Calculated properties

MoAl3Cu2 in Imm2
functional: PBEsol
remark: doubtful: the cell and its end members may not have kept one structure
energy of mixing from MoAl5 and MoCu5 in the R32 structure: -184.0 meV/atom